MGGAC gives a (001) slab of F6 Pd1 Sb1 in Fm-3m (12.5 Å slab) a calculated band gap of 0.00 eV.